Computed values

Si₃C (R3m, #160), carbon-site boron, dopant: B, 25% | GFN1-xTB (tight binding) | density of states within about 0.4 eV of the Fermi level 0.182 states/eV per atom
Ba2TiNbO6 (P4/mmm), neutral O vacancy (next to 2 Nb), 30-atom cell | PBEsol | density of states within about 0.4 eV of the Fermi level 0.322 states/eV per atom